Calculations on an In atom (bonded to 5 O; to 6 O without the defect; 2.34 Å from the defect) at an O vacancy holding two H (charge +2; as one H on metal and a hydroxyl; the missing O was bonded to 4 In; nearest metals In at 2.1 Å, In at 2.2 Å, In at 2.3 Å, In at 2.3 Å and In at 3.4 Å) in amorphous multicomponent oxide with In, Ga and Zn cations in a mole ratio of 10:1:1 with r2SCAN (remark: such values missed their lab check, which had only other elements; a learned potential made the glass) yield a ¹¹⁵In quadrupolar coupling constant C_Q of 270 MHz and a quadrupole asymmetry parameter η of 0.50. With transition-state theory on r2SCAN+rVV10, we obtain for (1-ethyl-1,4-cyclohexadiene)(ethylbenzene)ruthenium adsorbed on a full inhibitor layer of pyridine (bound by pyridine → pyridine*; 2.5 per nm²), less one molecule per cell, on bare Ru(0001) (1.57 nm² cell, gas at 10 Pa) (remark: not checked against measurements; with estimated vibrations) a common logarithm of the fraction of sites occupied by the intact molecule at equilibrium at 250 °C, disregarding reactions of 0.0. Calculations on Ni(111) with adsorbed CH$_{3}$C(CH$_{3}$)OH with RPBE//rev-vdW-DF2 (remark: the same calculation in rev-vdW-DF2 missed its lab check) yield a ΔE$_{form}$ with CH$_{4}$, H$_{2}$O and H$_{2}$ gases as the energy reference of 3.65 eV. Calculations on a free-standing (010) film of 8 cation layers cut from polar orthorhombic (Pca21) ZrO2 (polar axis c, bare) with HSE06 on r2SCAN+rVV10 geometries (remark: not checked against measurements; the k-mesh can miss a band edge) yield an electron affinity from the bulk CBM, averaged over both surfaces of 2.84 eV.